DFT results

gas-phase protolysis TiCpCl3 + HBr → TiCpBrCl2 + HCl by transition-state theory with Eckart tunneling on ωB97M-V//ωB97X-D3(BJ) (remark: this method missed its lab check on rates) -> log10 k_HPL at 100 °C (k in cm³/molecule/s) -23.1, log10 k_HPL at 200 °C (k in cm³/molecule/s) -21.3, log10 k_HPL at 300 °C (k in cm³/molecule/s) -20.0, log10 k_HPL at 400 °C (k in cm³/molecule/s) -19.1
amorphous InGaZnO4 with 6.9 OH per nm², band of the symmetric Si-Cl stretch of Cl bonded to Si (mixed with the skeletal bend at Si bonded to Cl, two O and Si; one mode per cell) at the reacting site after the step O-H* + O-Si(SiCl3)Cl2* → (O)2Si(SiCl3)Cl* + HCl (earlier: Si2Cl6 binds at O-H and loses Cl as HCl; SiCl3 = trichlorosilyl), 1.2 nm² cell by DFT (PBEsol) (remark: one small patch, and a learned potential made the glass; another conformer than in r2SCAN+rVV10; the product may have lower forms) -> average bond length for the stretching mode 2.052 Å
zircon (ZrSiO4), nearest-neighbor N(O)–Al(Si) pair, charge +3, spin 1/2, about C1 symmetry, nucleus: Al with 4 O at 1.70 to 1.81 Å, part of the defect, 2.94 Å from the atom with the most spin by r²SCAN on HSE06 geometries (remark: the isotropic part lacks core polarization) -> ²⁷Al isotropic hyperfine coupling constant -0.34 MHz, ²⁷Al anisotropic hyperfine constant b (A∥ = a + 2b) 0.67 MHz
fluorinated m-HfO2(-111) (18.3 F/nm²), one impact of a neutral 35 eV Ar atom, incidence 0° from the normal, target 0.1 Å from the outermost atom, F, straight path 0.08 Å from F elevated 1.8 Å above the top and 0.69 Å from Hf at the top, T_slab = 0 K by r²SCAN molecular dynamics (remark: the total energy wasn't well conserved; one trajectory, not a mean) -> final E_k(remaining atoms) at t = 532 fs 4.52 eV, end-of-run PE gain (after 532 fs) 12.66 eV, accumulated damping loss E_damp to the surrounding solid at the last time step (t = 532 fs) 13.97 eV